When gaseous Te(NEt2)(OH) (name: (diethylamido)(hydroxo)tellurium) is calculated with B2GP-PLYP-D3(BJ)//ωB97X-D3(BJ) (remark: not checked against measurements; the ion is at best metastable), the adiabatic ionisation energy is 7.29 eV.